Bi substituting for Sb (BiSb) in rhombohedral antimony telluride in R-3m (1 out of 14) was studied in rev-vdW-DF2, where its substitution energy equals -0.23 eV.
Zn substituting for Si in ZrNi2Si2 in I4/mmm (1 in 10) was studied in r²SCAN+rVV10+SOC, where its substitution energy equals 1.66 eV.
Zn substituting for Ti (ZnTi) (3-fold site) in rhombohedral Ti₈C₅ in R-3m (1 out of 16) was studied in HSE, where its substitution energy equals 2.20 eV.
Within r²SCAN, Li substituting for Mg (LiMg) in cubic GaAgPtMg in F-43m (1 out of 8) is found to have a substitution energy of -0.03 eV.
Cd substituting for Ga (CdGa) (next to 6 Ga, 1 Pd and 7 Ru) in monoclinic Ga₆PdRu₅ in C2/m (1 out of 12) was studied in GGA-PBEsol, where its substitution energy equals 1.72 eV.
Within GGA-PBEsol, Sb substituting for Se (SbSe) in monoclinic AuTlSe in C2/m (1 out of 12) is found to have a substitution energy of 1.15 eV.
Hg substituting for Zn (HgZn) (next to 4 Hf, 4 Y and 3 Zn) in rhombohedral Zn₂Hf₃Y₂ in R3m (1 out of 8) was studied in TM (remark: doubtful: it includes the strain energy of another functional's geometry), where its substitution energy equals -0.08 eV.
Within r²SCAN, Al substituting for B (AlB) (site 4 of 5) in monoclinic In₂B₅N₇ in Cm (1 out of 15) is found to have a substitution energy of -0.84 eV.
Te substituting for Sb (TeSb) in tetragonal CdSb₂ in I4₁22 (1 out of 16) was studied in PET-OMat-S (machine-learned potential), where its substitution energy equals -0.09 eV.
Within rVV10, As substituting for Se (AsSe) (site 3 of 3) in monoclinic K₂TeSe₃ in P2₁/c (1 out of 12) (remark: doubtful: it includes the strain energy of another functional's geometry) is found to have a substitution energy of 0.56 eV.
Within HSE, O substituting for B (OB) in rhombohedral Pt₆Ba₂BGe in R-3m (1 out of 4) (remark: doubtful) is found to have a substitution energy of 0.44 eV.
Within SevenNet-l3i5 (machine-learned potential), Lu substituting for Sr (site 1 of 2) in Sr6S5Se in C2/m (1 in 24) is found to have a substitution energy of 0.14 eV.
Pt substituting for Hg (PtHg) in monoclinic Mo₂Hg₂O₇ in P2/c (1 out of 8) was studied in r²SCAN+SOC (remark: doubtful: it includes the strain energy of another functional's geometry), where its substitution energy equals 1.43 eV.
Se substituting for Bi (site 3 of 4) in MgBi4O8 in P1 (1 in 8) was studied in PET-MAD-S 1.6 (machine-learned potential), where its substitution energy equals 0.16 eV.
Li substituting for Pd (LiPd) (site 2 of 2) in monoclinic Sn₂Ag₃NiPd₂ in Pm (1 out of 8) was studied in HSE, where its substitution energy equals -0.05 eV.
Within PET-OMat-S (machine-learned potential), Al substituting for B (AlB) in tetragonal Mo₂TaB₂ in P4/mbm (1 out of 12) is found to have a substitution energy of 1.78 eV.